Computed values

formula & symmetry & system & method & remark & result \\
\hline
NiCu5 & Amm2, #38 & - & r²SCAN+rVV10 & - & density of states within about 0.4 eV of the Fermi energy 0.490 states/eV per atom \\
ordered ZrS0.5Se1.25Te0.25 & P3m1, #156 & O_S (site 1 of 2), 1 in 6 & N12 & doubtful & density of states within about 0.4 eV of the Fermi energy 0.203 states/eV per atom \\
ZrTiNi4Si12 & C2/m & - & r2SCAN & - & density of states within about 0.4 eV of the Fermi energy 0.395 states/eV per atom; mixing energy relative to TiNi2Si6 and ZrNi2Si6 in the Immm structure 9.227 meV per atom \\
VNiSi & P3m1, #156 & Sn_Si (next to 4 Ni and 6 V), 1 in 12 & PBEsol & - & density of states within about 0.4 eV of the Fermi energy 0.781 states/eV per atom; electron spin polarization in an energy window around EF -0.47 %; total spin moment per cell 3.949 Bohr magnetons; maximum site-projected spin moment 0.494 Bohr magnetons \\
Cu2GaAl3 & P-4m2 & Au substituting for Cu, 1 in 8 & LDA & - & density of states within about 0.4 eV of the Fermi energy 0.290 states/eV per atom \\
Pd3Ni3Ge2Si & P31m, #157 & neutral N_i, 27-atom cell & HSE06 & - & density of states within about 0.4 eV of the Fermi energy 0.228 states/eV per atom \\
Hf3Ti4N7 & R3m, #160 & - & r2SCAN & - & density of states within about 0.4 eV of the Fermi energy 0.377 states/eV per atom \\
Ti2TaRu6Al3 & P-3m1, #164 & - & HSE06 & - & density of states within about 0.4 eV of the Fermi energy 0.552 states/eV per atom \\
Mn2CoFe3 & P-3m1, #164 & - & r²SCAN-L & - & density of states within about 0.4 eV of the Fermi energy 0.996 states/eV per atom; electron spin polarization in an energy window around EF 36.29 %; maximum site-projected spin moment 2.182 Bohr magnetons \\
ordered W0.25Mo0.75S0.5Te1.5 & Pm, #6 & Bi_Mo (site 3 of 3), 1 in 6 & r²SCAN+D3(BJ) & - & density of states within about 0.4 eV of the Fermi energy 0.322 states/eV per atom \\
B6C & R-3m, #166 & Ga_C, 1 in 8 & HSE06 & - & density of states within about 0.4 eV of the Fermi energy 0.046 states/eV per atom \\
C15 YbCo2 & - & Ni_Co, 1 in 16 & r2SCAN & 4f moments left out & density of states within about 0.4 eV of the Fermi energy 0.842 states/eV per atom; electron spin polarization in an energy window around EF -70.54 %; total spin moment per cell 20.69 Bohr magnetons; maximum site-projected spin moment 1.623 Bohr magnetons \\